Calculated properties

DD-PBE0 on HSE06 geometries run on cubic MgO in Fm-3m, #225, C at the O position, charge +3, spin 1/2, about Cs symmetry, nucleus: Mg with 5 O at 1.96 to 2.15 Å and 1 C at 2.19 Å, 2.19 Å from the atom with the most spin, mean of 2 alike (remark: this charge is never the stable one; the sign means little, as η is near 1) finished: ²⁵Mg nuclear quadrupole coupling constant = 2.29 MHz